DFT results

Calculations on the point defect In_{Sn} (site 2 of 2) in ZnCdSn2O6 (space group R3, no. 146) (substitution level 1/8) with PET-OMAD-S (machine-learned potential) yield a substitutional energy of 1.36 eV.